With HSEsol, we obtain for a substitutional Sr impurity at the Ba site (6-fold site) in Ba8AuN2 (space group C2/m) (with 4.17% strontium) an electronic density of states near the Fermi level (within about 0.4 eV) of 0.687 states/eV per atom. With r2SCAN+SOC, we obtain for Sc2HfZr3Zn6 (space group I4mm) (remark: doubtful: it includes the strain energy of another functional's geometry) a formation energy per atom of -0.33 eV atom⁻¹. With MACE-MPA-0 (machine-learned potential), we obtain for CaSe (space group P63/mmc) an average volume per atom of 26.9 A^3/atom. Calculations on a neutral interstitial H atom in La2TiIr3Si4 (space group P-4m2) (supercell size: 30 atoms) with GGA-PBEsol yield an electronic density of states near the Fermi level (within about 0.4 eV) of 0.614 states/eV per atom. With HISS, we obtain for a neutral Ag vacancy (site 1 of 2) in PdAg3 (space group Pmmn) (supercell size: 32 atoms) an electronic density of states near the Fermi level (within about 0.4 eV) of 0.193 states/eV per atom. Calculations on rock-salt BaO (space group Fm-3m) with AFQMC yield an average volume per atom of 21.2 A^3/atom. With HSE, we obtain for the ScInSe2 (11-20) surface (space group R-3m) (9.6 Å thick layer) an IP of 4.33 eV. With HSE, we obtain for a neutral Cu-on-As antisite (4-fold site) in Ca2AgCu4As3 (space group P-4m2) (supercell size: 30 atoms) an electronic density of states near the Fermi level (within about 0.4 eV) of 0.204 states/eV per atom.